Simulation summary

Crystal, Space group, System, Method, Computed band gap Eg [eV]
Pb5HgSe6, C2/m, +1.5% biaxial strain in the (001) plane, r2SCAN, 0.3
CaSiF6, R-3, -, PBE0, 10.5
FeSi5, I4/mcm, -, PBEsol, 0.0
Ir3Co, I4/mmm, +1% axial strain in the [001] direction, LDA, 0.0